## MgZn3Se3Te (Pmm2, orthorhombic), in the CdZn3Se3Te lattice
HSE06 results
frequency of the lowest Γ-point optical mode (negative values denote imaginary frequencies): 51.41 cm^-1

## HfCoGe2 (P4/nmm)
r2SCAN results
frequency of the lowest Γ-point optical mode (negative values denote imaginary frequencies): 97.31 cm^-1

## Hf8Pd (I4/mmm, tetragonal)
PBEsol results
frequency of the lowest Γ-point optical mode (negative values denote imaginary frequencies): 53.34 cm^-1

## AlSiTe (R-3m, rhombohedral), shear strain of +1.5% between the [1-100] and [0001] directions
rev-vdW-DF2 results
frequency of the lowest Γ-point optical mode (negative values denote imaginary frequencies): 43.14 cm^-1
average κL at 300 K: 17.52 W/(m·K)
phonon thermal conductivity perpendicular to the c-axis at 300 K: 25.07 W/(m·K)
c-axis κ_lat at 300 K: 2.425 W/(m·K)
average lattice thermal conductivity of the isotopically pure crystal at 300 K: 19.44 W/(m·K)

## YCrF6 (R-3, rhombohedral), -1.5% (0001) biaxial strain
PBEsol results
frequency of the lowest Γ-point optical mode (negative values denote imaginary frequencies): 43.58 cm^-1

## BeCdGe2Sb4 (I-4)
SevenNet-0 (machine-learned potential) results
frequency of the lowest Γ-point optical mode (negative values denote imaginary frequencies): 38.45 cm^-1

## LaYCu2In6 (Amm2)
PBEsol results
frequency of the lowest Γ-point optical mode (negative values denote imaginary frequencies): 19.20 cm^-1

## CsRb3Se2 (P-4m2)
WC results
frequency of the lowest Γ-point optical mode (negative values denote imaginary frequencies): 43.06 cm^-1

## SrCu2O3 (Cmmm, orthorhombic)
CHGNet 0.3.0 (machine-learned potential) results
frequency of the lowest Γ-point optical mode (negative values denote imaginary frequencies): -32.93 cm^-1

## Ba2YAg5S6 (C2/m, monoclinic), -0.5% (010) biaxial strain
r2SCAN results
frequency of the lowest Γ-point optical mode (negative values denote imaginary frequencies): 31.90 cm^-1
⟨ε∞⟩: 6.475
n∞ (orientational average): 2.545

## rock-salt ZrC (Fm-3m, cubic), +2% axial strain along [111] at fixed cross-section
PBEsol results
frequency of the lowest Γ-point optical mode (negative values denote imaginary frequencies): 417.9 cm^-1

## HgPbZn3S3Te2 (Cm)
PBEsol results
frequency of the lowest Γ-point optical mode (negative values denote imaginary frequencies): 15.85 cm^-1

## Xe (P63/mmc), at 4.5 GPa
HSE06+D3 results
frequency of the lowest Γ-point optical mode (negative values denote imaginary frequencies): 40.09 cm^-1

## Ra2SrS3 (Immm, orthorhombic)
PET-MAD-S 1.6 (machine-learned potential) results
frequency of the lowest Γ-point optical mode (negative values denote imaginary frequencies): 61.09 cm^-1

## Mg2AsCl (P4/mmm)
PBEsol results
frequency of the lowest Γ-point optical mode (negative values denote imaginary frequencies): 43.28 cm^-1

## MgCu2VTe4 (I-42m, tetragonal), in the MgCu2SnTe4 lattice
PBEsol results
frequency of the lowest Γ-point optical mode (negative values denote imaginary frequencies): 53.75 cm^-1